DFT results

alpha-W, interstitial O (O_i), at the global minimum of its migration energy profile | r²SCAN (remark: the same calculation in PBEsol missed its lab check) | trace of the relaxation volume tensor 9.4 Å^3
alpha-quartz SiO2 (P3221), As replacing O (AsO), most stable geometry for each charge state | DD-r2SCAN (remark: the spin is unsure; not checked against measurements) | V_rel (q = +1, E_F = VBM) 20.6 Å^3 | charge-state +1 relaxation volume, Fermi level pinned to the conduction band edge 41.3 Å^3 | formation energy shift per percent of tensile biaxial (001) strain, q = +1, at E_F = E_V -69 meV/% | strain derivative of the defect formation energy for uniaxial stress along [100] (tensile strain positive), charge state +1, E_F at the VBM, minimum over defect orientations -110 meV/% | max. dE_f/dε over orientations (uniaxial stress ∥ [100], tensile ε > 0, q = +1, E_F = E_VBM) 23 meV/%
hcp Ru, complex of a substitutional Ge atom and a vacancy (GeRu–VRu), at the global minimum of its migration energy profile | PBEsol (remark: a rival form or path lies close; this method missed its lab check) | trace of the relaxation volume tensor -3.1 Å^3
argutite (GeO2), complex of F replacing O and the O vacancy (FO–VO), most stable geometry for each charge state | DD-r2SCAN (remark: not checked against measurements) | V_rel (q = +1, E_F = VBM) 3.2 Å^3 | charge-state +1 relaxation volume, Fermi level pinned to the conduction band edge 11.5 Å^3 | formation energy shift per percent of tensile biaxial (001) strain, q = +1, at E_F = E_V -203 meV/% | strain derivative of the defect formation energy under uniaxial tension along [100], charge state +1, Fermi level at the VBM -53 meV/%
sinoite (Si2N2O), complex of F replacing O and O on the N site (FO–ON), most stable geometry for each charge state | DD-r2SCAN (remark: not checked against measurements) | relaxation volume in charge state 0 -3.1 Å^3 | strain derivative of the formation energy in charge state 0 under tensile biaxial strain in the (001) plane 92 meV/% | ∂E_form/∂ε for [100] uniaxial loading with free lateral relaxation, tensile strain positive, charge 0 124 meV/%
Al3Zr (I4/mmm), off-center substitutional H at the Al site, Al on 4c sites, Al3Zr prototype (D0_23) | r²SCAN | Ω_rel (supercell size: 200 sites) -2.7 Å^3 | d_min(defect–Al) 1.87 Å | H defect-atom offset from the site center, Δr 1.40 Å | Bader charge of the H defect atom -0.75 e
ZrSiO4 (I41/amd), Cl on O's site next to a vacancy of O, in the lowest form on its migration path | HSE06 (remark: not checked against measurements) | V_rel (q = +3, E_F = VBM) 10.5 Å^3 | charge-state +3 relaxation volume, Fermi level pinned to the conduction band edge 23.7 Å^3
alpha-GaN, complex of Hf replacing Ga and the Ga vacancy (HfGa–VGa), at the global minimum of its migration energy profile | HSE06 (remark: a rival form or path lies close; not checked against measurements) | V_rel (q = -2, E_F = VBM) 8.5 Å^3 | charge-state -2 relaxation volume, Fermi level pinned to the conduction band edge -3.7 Å^3